First-principles data

Q: What does r2SCAN+rVV10 give for the band of the antisymmetric C-H stretch of CH3 bonded to N (the lower in wavenumber of 2 such; 2 modes per cell) at the reacting site before the step O-Hf(C5H5)(NMe2)(OH)* + H2O → O-Hf(C5H5)(OH)2* + HNMe2 (earlier: HfCp(NMe2)3 binds at O-H and loses NMe2 as HNMe2, then H2O replaces the grafted group's NMe2 with OH, releasing HNMe2) on α-cristobalite SiO$_{2}$(101) with a single-silanol density of 4.9 nm⁻² (1.6 nm² cell) (remark: such values missed their lab check in r2SCAN+rVV10)?
A: The mean harmonic wavenumber weighted by IR intensity is 2992 cm-1, the ν$_{anh}$ (Morse estimate) is 2864 cm-1 and the ω$_{harm}$ (D in place of H) is 2215 cm-1.